Computed values

At the r2SCAN+rVV10 level, Ni_5 cluster on the clean TaC(100) surface (lowest-energy non-flat-lying structure) shows a shortest intracluster Ni–Ni distance of 2.35 angstrom, a d_min(C_surf) of 1.83 angstrom, a total Bader charge of the cluster of -0.45 e, a net Hirshfeld spin moment of the cluster of 1.3 μ_B and an adhesion energy from a single-point free-cluster reference at the supported geometry (positive if bound) of 10.49 eV.